Simulation summary

Q: What does r2SCAN meta-GGA give for Pd₃PtSn (Pnma)?
A: The orbital-resolved DOS at E_F for Pd 4d (eV⁻¹ per Pd atom) is 0.30, the orbital-resolved DOS at E_F for Pt 5d (eV⁻¹ per Pt atom) is 0.55, the orbital-resolved DOS at E_F for Sn 5s (eV⁻¹ per Sn atom) is 0.081 and the orbital-resolved DOS at E_F for Sn 5p (eV⁻¹ per Sn atom) is 0.20.

Task: estimate the r2SCAN+U result for UPuO₅ (C2/c).
Answer: formation energy -3.27 eV per atom